Simulation summary

Ti2RuO5 (space group Pmmm) was studied in r2SCAN+U, where its formation enthalpy equals -2.4 eV per atom.

ZnSbCl7 (space group P-1) was studied in r2SCAN+rVV10, where its formation enthalpy equals -1.1 eV per atom.

Co2NiB2 (space group Cmmm) was studied in r2SCAN, where its formation enthalpy equals -0.1 eV per atom.

CaSi2B2O8 (space group P-1) was studied in r2SCAN, where its formation enthalpy equals -2.8 eV per atom.

MgAlBO4 (space group Pnma) was studied in r2SCAN, where its formation enthalpy equals -3.0 eV per atom.

Cr3PtN (space group P-4m2) was studied in r2SCAN, where its formation enthalpy equals -0.5 eV per atom.

Within r2SCAN, Cu2AuGe (space group P6_3/mmc) is found to have a formation enthalpy of 0.2 eV per atom.

Within r2SCAN, La3Hf4N3 (space group P-3) is found to have a formation enthalpy of -1.1 eV per atom.

Within r2SCAN, CaNb6Ga (space group Pmma) is found to have a formation enthalpy of -0.1 eV per atom.

Sc2SnTe5 (space group Cm) was studied in r2SCAN+rVV10, where its formation enthalpy equals -1.0 eV per atom.

Ti2SnO6 (space group P2/c) was studied in r2SCAN+rVV10, where its formation enthalpy equals -2.9 eV per atom.

Cr6Ga2GeCN2 (space group Cmcm) was studied in r2SCAN, where its formation enthalpy equals -0.3 eV per atom.

TaWO5 (space group Pba2) was studied in r2SCAN+U, where its formation enthalpy equals -2.6 eV per atom.

YV4O8 (space group P2_1/c) was studied in r2SCAN, where its formation enthalpy equals -2.9 eV per atom.

RhPtInSb (space group Pmn2_1) was studied in r2SCAN+rVV10, where its formation enthalpy equals -0.5 eV per atom.

Within r2SCAN+U, GaTiO3 (space group C2/m) is found to have a formation enthalpy of -2.7 eV per atom.

Within r2SCAN, InTi4N5 (space group P2/m) is found to have a formation enthalpy of -1.5 eV per atom.

Fe8Ti3O16 (space group I-42d) was studied in r2SCAN+U, where its formation enthalpy equals -2.1 eV per atom.

Within r2SCAN+rVV10, ruthenium trioxide (RuO3) (space group P2_12_12) is found to have a formation enthalpy of -0.9 eV per atom.

Within r2SCAN+rVV10, Ag4WTe4 (space group P-43m) is found to have a formation enthalpy of 0.2 eV per atom.

Within r2SCAN, KBa3Sr4Ta2V6O24 (space group R-3m) is found to have a formation enthalpy of -3.0 eV per atom.

Within r2SCAN, Pd2O3 (space group Cmce) is found to have a formation enthalpy of -0.5 eV per atom.

Ba2InF7 (space group P2_1/c) was studied in r2SCAN, where its formation enthalpy equals -3.7 eV per atom.

Within r2SCAN, ScGeNbO6 (space group P2_1/c) is found to have a formation enthalpy of -2.8 eV per atom.

Within r2SCAN, Li2IrTeSe5 (space group P2_1/m) is found to have a formation enthalpy of -0.6 eV per atom.

AuScGeO5 (space group Pmma) was studied in r2SCAN, where its formation enthalpy equals -1.9 eV per atom.

Within r2SCAN, Sc2Fe3Si3 (space group Cmcm) is found to have a formation enthalpy of -0.4 eV per atom.

Ti4BeB2 (space group P2_1/c) was studied in r2SCAN, where its formation enthalpy equals -0.5 eV per atom.

Within r2SCAN, Li4Nb4WMo4B27 (space group P31m) is found to have a formation enthalpy of -0.6 eV per atom.

NiAu4S3 (space group P6_3/mmc) was studied in r2SCAN+rVV10, where its formation enthalpy equals 0.0 eV per atom.

Ti5NbC5 (space group C2/m) was studied in r2SCAN, where its formation enthalpy equals -0.9 eV per atom.

Zr5Bi2As (space group I4/mcm) (NSP calculation) was studied in r2SCAN+rVV10, where its formation enthalpy equals -0.7 eV per atom.